Computed values

When AlB2 (P6/mmm) (-1% uniaxial strain along [1-100]) is calculated with HSE, the computed electronic band gap is 0.00 eV.

We ran mBJ on Hf2Ag2ZnF14 (C2/m) and found that its computed electronic band gap is 0.68 eV.

When stannite-type Cu2HgSnSe4 is calculated with AM05, the computed electronic band gap is 0.00 eV. In the lab, it shows a band gap of 0.17 eV (tetragonal).

When Mo2O2ICl7 (P1) (-0.75% isotropic strain within the (100) plane) is calculated with TPSSh, the computed electronic band gap is 1.17 eV.